First-principles data

GGA-PBEsol gives Zn5Ni4Pd in P4/mmm, #123 a calculated electronic band gap of 0.0 eV.

HSEsol predicts that CrS in P6_3/mmc, #194 (remark: not the ground state) has a net magnetic moment μ of 2.0 μB per atom.

vdW-DF-cx predicts that InIr4Y in F-43m, #216 has a calculated electronic band gap of 0.0 eV.

MGGAC gives IrAl5 in Pmmm a density of states within about 0.2 eV of the Fermi energy of 0.338 states/eV per atom.

r²SCAN predicts that AsSeCl in P2_1/m, #11 has an effective mass of electrons of 0.57 m_e.

GGA-PBEsol predicts that TlKSi in P-6m2, #187 has a V/N of 32 A^3/atom.

r²SCAN gives IrZnNaH6 in F-43m, #216 (remark: without LO-TO splitting) a highest Γ-point phonon frequency of 2184 cm-1.

LDA predicts that GeAs2Te4 in R-3m (-3.6% uniaxial strain along [1-100], other dimensions held) has a lowest zone-center optical phonon frequency (negative if imaginary) of 14.83 cm-1.

SevenNet-0 (machine-learned potential) predicts that NiFe2Te3 in R-3c, #167 has a Voigt–Reuss–Hill shear modulus of 22.19 GPa, a Young's modulus (Voigt–Reuss–Hill average) of 61.41 GPa, a highest zone-center phonon frequency of the computed cell of 173.5 cm-1, a ν (Hill average) of 0.384, a polycrystalline longitudinal sound velocity of 3.736 km/s and an aggregate shear-wave velocity V_S of 1.623 km/s.

optB88-vdW gives HgPSeS2 in C2/m, #12 (using the ZnPSeS2 cell parameters) a calculated electronic band gap of 0.6 eV.

evGW0@PBEsol gives TaAu3SeTe3 in R3m, #160 a calculated smallest direct gap of 1.760 eV.

r²SCAN+rVV10 gives r-BN in R3m (+1% uniaxial strain along [11-20]) a strain-induced change in total energy of 2.302 meV per atom and an applied uniaxial stress (σ > 0 for tension) of 8.681 GPa.

OFR2 gives PtCaP in P-6m2, #187 an enthalpy of formation of -1.2 eV/atom.

SevenNet-0 (machine-learned potential) predicts that SnLaZn in I4/mmm, #139 has an enthalpy of formation of -0.5 eV/atom.

GGA-PBEsol predicts that YScCu2 in Fm-3m has a V/N of 18 A^3/atom.

PET-OMat-S (machine-learned potential) gives AlV2 in Cmcm, #63 (at 9 gigapascals) a V/N of 13 A^3/atom.